Calculated properties

We ran r2SCAN+rVV10 on initially clean bixbyite Y₂O₃(111) after adsorption of 0.5 HBr/nm² (1.94 nm² cell) (remark: from a provisional projection) and found that its mean ICOHP per Br-Y bond, added Br with 3 Y neighbors is -1.86 eV and its mean Br-Y bond order (ICOBI) for added Br bonded to 3 Y is 0.30.